Computed values

Q: What does HSE06+D3 give for YInTe3 (space group Cmc21)?
A: The E_f is -0.94 eV per atom.

Q: What does DFT-r2SCAN give for Na7Tl (space group Fm-3m, cubic)?
A: The volume is 33.2 Å^3/atom.